{"compound": "Cs2AgCuBr6", "space_group": "I4/mmm, No. 139", "system": "(100) surface, film thickness 11.1 Å", "method": "SOGGA", "electron affinity [eV]": 5.7}
{"compound": "Cs2AgCl7", "space_group": "I4/mmm", "system": "(010) surface, 7.6 Å film", "method": "PBEsol", "electron affinity [eV]": 5.8}
{"compound": "CsLiCdTe2", "space_group": "I-4m2, No. 119", "system": "(100) surface, film thickness 9.2 Å", "method": "N12-SX", "electron affinity [eV]": 2.5}
{"compound": "CsCrSe2", "space_group": "R-3m, No. 166", "system": "(11-20) surface, film thickness 7.7 Å", "method": "r2SCAN", "electron affinity [eV]": 2.8}
{"compound": "SrGe2I6", "system": "neutral iodine vacancy defect (Vac_I) (next to 1 Ge and 2 Sr) in a sheet, periodic cell with 27 atoms", "method": "r2SCAN", "remark": "doubtful", "electron affinity [eV]": 3.8}
{"compound": "CsPbTlBr6", "space_group": "P312, No. 149", "system": "(11-20) surface, film thickness 7.5 Å", "method": "HSE06", "electron affinity [eV]": 4.4}
{"compound": "AuAlS2", "space_group": "P2/c", "system": "(110) surface, 9.4 Å film", "method": "optPBE-vdW", "electron affinity [eV]": 4.9}
{"compound": "Ba2CoN2", "system": "(001) slab, ca. 13 Å thick, in the ordered crystal's own setting, outermost N sites occupied by P", "method": "HSE06", "remark": "doubtful", "electron affinity [eV]": 1.0}
{"compound": "TlCdBr3", "space_group": "Pnma, No. 62", "system": "(010) surface, film thickness 6.1 Å", "method": "HISS", "electron affinity [eV]": 2.9}
{"compound": "Cd2STe", "space_group": "R3m", "system": "(11-20) surface, 4.4 Å film", "method": "PBEsol", "electron affinity [eV]": 3.6}
{"compound": "Ge2Bi2S5", "space_group": "P-3m1, No. 164", "system": "2D sheet, 2 layers thick", "method": "r²SCAN+rVV10", "electron affinity [eV]": 5.0}
{"compound": "TlSbF6", "space_group": "C2/m", "system": "(100) surface, 3.8 Å film", "method": "HSE06", "electron affinity [eV]": 3.5}
{"compound": "KZnP", "system": "(11-20) slab, ca. 10 Å thick, in the ordered crystal's own setting, outermost K sites occupied by Rb", "method": "PBEsol", "electron affinity [eV]": 2.4}
{"compound": "Tl2PtCl5Br", "space_group": "I4mm", "system": "(100) surface, 6.9 Å film", "method": "PBEsol", "electron affinity [eV]": 5.2}
{"compound": "W2S3Te", "space_group": "C2/m", "system": "sheet, 2 layers", "method": "r²SCAN+SOC", "electron affinity [eV]": 3.4}
{"compound": "barium metatantalate", "space_group": "C2/m, No. 12", "system": "(010) surface, film thickness 7.8 Å", "method": "HISS+SOC", "electron affinity [eV]": 1.8}
{"compound": "RbAgS3", "space_group": "C2/c, No. 15", "system": "(001) surface, film thickness 3.5 Å", "method": "PBEsol", "electron affinity [eV]": 2.7}
{"compound": "In4AlAs2Sb3", "space_group": "Imm2, No. 44", "system": "(100) surface, film thickness 8.9 Å", "method": "r2SCAN", "electron affinity [eV]": 3.9}
{"compound": "platinum(IV) sulfide", "system": "2D sheet", "method": "mBEEF", "electron affinity [eV]": 4.6}
{"compound": "CuGa2AsSe2", "space_group": "Cmc2_1, No. 36", "system": "(100) surface, film thickness 11.9 Å", "method": "SG4", "electron affinity [eV]": 3.9}
{"compound": "MnGeCl4", "space_group": "C2/m", "system": "sheet, 1 layer", "method": "rVV10", "electron affinity [eV]": 4.6}
{"compound": "V2Se3", "space_group": "P-1, No. 2", "system": "(110) surface, film thickness 8.0 Å", "method": "HSE06", "remark": "not the ground state; doubtful: this k-mesh is coarse for a metal", "electron affinity [eV]": 4.5}
{"compound": "dicalcium plumbide", "space_group": "Pnma, No. 62", "system": "(100) surface, film thickness 14.7 Å", "method": "HSEsol", "electron affinity [eV]": 2.3}
{"compound": "MgCd3Zn2S6", "space_group": "P31m, No. 157", "system": "(10-10) surface, film thickness 12.0 Å", "method": "vdW-DF-cx", "electron affinity [eV]": 4.0}